When an ordered monolayer of the carboxylic acid C19H38O2 (R-COOH → RCOO* + H*, R = octadecyl, H* on a surface anion) on bare α-Al2O3(0001) (5.11 molecules per nm², 1 per cell) is calculated with rev-vdW-DF2 (remark: this kind of calculation missed its lab check), the monolayer thickness d between the uppermost atoms of the uncoated substrate and of the molecules, neglecting H is 23.5 angstrom.

When the reaction Si-H + H2 → Si-H + H2 of one molecule with one Si-H bond in amorphous SiN:H network in which H makes up 20% of the atoms (Si44N62H26 cell) (r(Si–H) = 1.48 Å, one bond selected for low E_TS, attacked Si CN = 1 (H) + 3 (N), leaving H CN = 1 (Si)) is calculated with r²SCAN+rVV10 (remark: not checked against measurements; the glass is a bond-switching model), the energy of the pre-reaction complex relative to the gas-phase molecule and the bare glass is -0.16 eV.

We ran DD-PBE0 on HSE06 geometries on an oxygen divacancy in hexagonal La2O3 in P-3m1 (charge -2, spin 1, on the O site with 6 La at a mean 2.73 Å and the O site with 4 La at a mean 2.39 Å, about Cs symmetry, nucleus: La with 6 O at 2.35 to 2.77 Å, 3.74 Å from the atom with the most spin) and found that its Voronoi spin population of the atom is 0.112 electrons.

When the reaction Si-H + HCl → Si-Cl + H2 of one molecule with one Si-H bond in hydrogenated amorphous silicon carbide (SiC:H) with 42% H (modelled as Si40C44H60) (at one 1.48 Å bond picked as typical, with the attacked Si bonded to H at 1.48, C at 1.85, C at 1.87 and C at 1.89 Å, and the leaving H to 1 Si) is calculated with PBE0-D3(BJ) on r²SCAN+rVV10 geometries (remark: not checked against measurements; the glass is a bond-switching model), the energy of the pre-reaction complex relative to the gas-phase molecule and the bare glass is -0.01 eV.

We ran scalar-relativistic Hartree-Fock on an isolated pair of neutral Cl and Pb atoms (lowest electronic state found, relative to the separate atoms) (remark: not checked against measurements) and found that its V(r = 0.3 Å) is 8146.8 eV, its V(r = 0.35 Å) is 5509.4 eV, its V(r = 0.4 Å) is 3837.0 eV, its V(r = 0.45 Å) is 2734.9 eV, its V(r = 0.5 Å) is 1999.4 eV and its V(r = 0.6 Å) is 1144.1 eV.

When the unimolecular decomposition of ZnH(CF3)(g) to Zn(CF3)(g) and H(g) is calculated with PBE0-D3(BJ)//ωB97X-D3(BJ) (remark: not checked against measurements), the 0 K bond dissociation energy is 3.18 eV.

When V_O in amorphous In-Ga-Zn-O (In:Ga:Zn = 3:2:1 at. ratio) (realization no. 4 of the 174-atom cell, electron chemical potential at the CBM, atomic reference ½O2) is calculated with DD-PBE0 (remark: a learned potential made the glass; not checked against measurements), the E_f at the most stable site (q = +2) is 2.35 eV and the E_f at the most stable site (q = 0) is 2.58 eV.

We ran r2SCAN meta-GGA on an In atom (bonded to 5 O; 2.86 Å from the defect) at interstitial H (charge -1; as a hydroxyl; nearest metals Zn at 2.4 Å, In at 2.6 Å, In at 2.8 Å, In at 2.9 Å and In at 3.1 Å) in a-In–Ga–Zn–O with cation ratio In:Ga:Zn = 5:1:6 (remark: not checked against measurements; a learned potential made the glass; metals trap two of the electrons, and in HSE06 such forms are almost never as stable as charge +1; includes a lasting rearrangement of the glass; without the cell's charged background, about 0.2 eV higher per unit of positive charge; with the core hole its sign may differ) and found that its In 1s XPS binding energy shift (initial-state approximation) referenced to the mean of all In sites in the defect-free film is -0.33 eV and its defect-induced initial-state shift in the In 1s binding energy of the same atom is -0.24 eV.